DFT results

1. substrate-free Hf0.5Zr0.5O2 film with a thickness of 6 cation layers, cut parallel to the (010) plane of the polar Pca21 crystal, polar axis c, Hf and Zr in alternate planes, with 3 H2O taken up on each face per 27 Å² cell: r2SCAN+rVV10 (remark: not checked against measurements; some molecules are loosely bound and turn easily; sensitive to the arrangement of H) average net cation charge from Bader analysis in cation layer 1, counted from the termination with the higher vacuum level 2.68 e, average net cation charge from Bader analysis in cation layer 2, counted from the termination with the higher vacuum level 2.67 e, average net cation charge from Bader analysis in cation layer 3, counted from the termination with the higher vacuum level 2.67 e, average net cation charge from Bader analysis in cation layer 4, counted from the termination with the higher vacuum level 2.67 e, average net cation charge from Bader analysis in cation layer 5, counted from the termination with the higher vacuum level 2.67 e, average net cation charge from Bader analysis in cation layer 6, counted from the termination with the higher vacuum level 2.68 e
2. a free-standing (201) film of 12 cation layers cut from antipolar orthorhombic (Pbca) ZrO2, indexed on a 10.1 × 5.3 × 5.1 Å cell, bare: r2SCAN+rVV10 (remark: not checked against measurements) mean cation q_Bader (cation layer 1 from the surface, two-face average) 2.60 e, mean cation q_Bader (cation layer 2 from the surface, two-face average) 2.66 e, mean cation q_Bader (cation layer 3 from the surface, two-face average) 2.67 e, mean cation q_Bader (cation layer 4 from the surface, two-face average) 2.68 e, mean cation q_Bader (cation layer 5 from the surface, two-face average) 2.68 e, mean cation q_Bader (cation layer 6 from the surface, two-face average) 2.68 e